According to PBE, Sc3Al2N5 [C2/m] has a theoretical largest spacing between adjacent energy levels near the Fermi level of 0.553 eV and a theoretical energy of the lowest unoccupied state relative to the highest occupied state of 0.553 eV.
According to PBEsol, a neutral N monovacancy (V(N)) (next to 1 B) in AlBN₂ [R3m] (28-atom supercell) has a theoretical largest spacing between adjacent energy levels near the Fermi level of 2.008 eV and a theoretical energy of the lowest unoccupied state relative to the highest occupied state of 0.239 eV.
At the r2SCAN level, Cl substituting for O (Cl(O)) (site 2 of 2) in CaNaBO₃ [C2/c] (doped with 16.7% chlorine) shows a theoretical largest spacing between adjacent energy levels near the Fermi level of 2.512 eV and a theoretical energy of the lowest unoccupied state relative to the highest occupied state of 0.000 eV.
At the HSEsol level, a neutral Se vacancy (site 1 of 3) in WMoSe3Te [P3m1] (24-atom cell) shows a theoretical largest spacing between adjacent energy levels near the Fermi level of 0.784 eV and a theoretical energy of the lowest unoccupied state relative to the highest occupied state of 0.784 eV.